DFT results

| Crystal | Space group | System | Functional | Remark | Energy of the true interstitial above the lowest form, where it takes a host atom's site [eV] |
|---|---|---|---|---|---|
| TaB2 | P6/mmm | Si hopping between interstitial positions | optB86b-vdW on r2SCAN geometries | not checked against measurements | 3.06 |
| VN | P-6m2 | Mo hopping between interstitial positions | RPBE on r2SCAN geometries | not checked against measurements | 1.31 |